Simulation summary

crystal & symmetry & system & functional & out-of-plane strain normal to (0001) [%] \\
\hline
In$_{3}$Ga$_{4}$Sb$_{4}$As$_{3}$ & No. 160 & +3.6% biaxial strain in the (0001) plane & r2SCAN & -1.777 \\
MoNi$_{7}$ & No. 187 & -0.5% biaxial strain in the (0001) plane & r2SCAN & 0.364 \\
Sb$_{4}$S$_{3}$ & No. 166 & +1% biaxial strain in the (0001) plane & r2SCAN+rVV10 & -1.779 \\
Nb$_{4}$MoSi$_{3}$C$_{8}$ & No. 156 & -1.6% biaxial strain in the (0001) plane & r2SCAN & 1.040 \\
RbCdSbCl$_{6}$ & No. 149 & -1.2% biaxial strain in the (0001) plane & HSE06 & 1.770 \\
LaY$_{3}$Hf$_{4}$O$_{14}$ & No. 166 & -0.5% biaxial strain in the (0001) plane & HSE06 & 0.368 \\
Bi$_{2}$Ge$_{3}$O$_{9}$ & No. 176 & +1% biaxial strain in the (0001) plane & r2SCAN & -0.789 \\
InGa$_{7}$Se$_{5}$S$_{3}$ & No. 156 & -1.5% biaxial strain in the (0001) plane & HSE06+D3 & 0.437 \\
ZnAs$_{2}$Te & No. 160 & +1% biaxial strain in the (0001) plane & HSE06+D3 & -0.621 \\
ZnSbAs & No. 156 & -4.5% biaxial strain in the (0001) plane & r2SCAN & 4.341 \\
B8 magnesium telluride & - & +3% biaxial strain in the (0001) plane & HSE06 & -1.678 \\
Fe$_{3}$Co$_{2}$ & No. 164 & -3% biaxial strain in the (0001) plane & PBEsol & 2.715 \\
MgPb3Sn2S6 & P3m1 & -0.5% biaxial strain in the (0001) plane & r2SCAN & 0.472 \\
Sn$_{5}$S$_{6}$Te$_{4}$ & No. 156 & +1.6% biaxial strain in the (0001) plane & r2SCAN+D3(BJ) & -1.700 \\
W$_{2}$CoAl$_{3}$ & No. 166 & +1.5% biaxial strain in the (0001) plane & r2SCAN & -0.696 \\
Au4Ga3Bi3 & P3m1 & +0.5% biaxial strain in the (0001) plane & r2SCAN & -0.666 \\
D024 TiPt$_{3}$ & - & -2% biaxial strain in the (0001) plane & r2SCAN & 1.663 \\
Pt$_{2}$AuSn$_{4}$ & No. 166 & +1% biaxial strain in the (0001) plane & r2SCAN & -0.644 \\
Ga$_{5}$N$_{2}$PAs$_{2}$ & No. 160 & -0.8% biaxial strain in the (0001) plane & r2SCAN & 0.390 \\
Pd$_{3}$Si$_{4}$ & No. 166 & +2.4% biaxial strain in the (0001) plane & r2SCAN & -1.805 \\
Rh2NiAl4 & R-3m & -1.5% biaxial strain in the (0001) plane & r2SCAN & 1.311 \\
Ca2PdCuP2 & P-6m2 & +2% biaxial strain in the (0001) plane & r2SCAN & -1.294 \\
UHg2 & P6/mmm & +3.6% biaxial strain in the (0001) plane & PBEsol & -2.350 \\
In$_{5}$GaSb$_{5}$As & No. 156 & -0.75% biaxial strain in the (0001) plane & r2SCAN & 0.414 \\
Zr$_{2}$NiSbP & No. 194 & +2.4% biaxial strain in the (0001) plane & r2SCAN & -3.170 \\
GeIn4STe6 & P-3m1 & -3% biaxial strain in the (0001) plane & r2SCAN+rVV10 & 2.822 \\
Ti$_{2}$ZrSe$_{2}$Te$_{4}$ & No. 156 & -0.8% biaxial strain in the (0001) plane & r2SCAN+rVV10 & 0.550 \\
Zr$_{3}$TaC$_{2}$N$_{2}$ & No. 166 & +1% biaxial strain in the (0001) plane & r2SCAN & -0.678 \\
GaAl$_{5}$P$_{5}$As & No. 156 & -3.6% biaxial strain in the (0001) plane & HSE06 & 1.976 \\
Mo2SSe3 & P3m1 & +3% biaxial strain in the (0001) plane & r2SCAN+D3(BJ) & -1.192 \\
In$_{3}$AlP$_{3}$As & No. 156 & -0.75% biaxial strain in the (0001) plane & HSE06 & 0.391 \\
HgCdSTe & No. 160 & -1% biaxial strain in the (0001) plane & r2SCAN & 0.854 \\